1. an O vacancy near the interface of amorphous Al2O3 on amorphous In3GaZn2O8, 5.2 Å into the amorphous In3GaZn2O8 from interface 2, at a site bonded to 2 In + 2 Zn: TASK (remark: one site in one model; a metastable level in HSE06; the glass itself may hold the carrier; the same calculation in HSE06 missed its lab check) +1/0 trap level above the valence band edge of amorphous In₃GaZn₂O₈ 0.91 eV